Simulation summary

tetragonal MoSi$_2$(110)/graphene-bilayer coincidence interface with P replacing Si, one solute atom per 0.71 nm², matched at 4:13 surface cells, rotated by 13.9°, graphene strained by 2.1% and 1.8% / r2SCAN+rVV10 (remark: not checked against measurements; an idealized interface, with no sites tried inside the graphene) / substitutional-solute segregation energy to the MoSi$_2$ fracture surface from bulk MoSi$_2$ (negative for favorable segregation): -0.36 eV
boron substituted on an Si site at the coincidence interface of tetragonal MoSi$_2$(110) with TiN(001), Γ = 1/1.06 atoms/nm², 6:12 interface supercell, twisted by 1.7°, TiN lattice strained 2.7% and -3.8% / r2SCAN (remark: not checked against measurements; an idealized interface, with no sites tried inside the TiN) / energy of segregation to the TiN free surface created by fracture, from a substitutional site in bulk MoSi$_2$ (negative if exothermic): 1.19 eV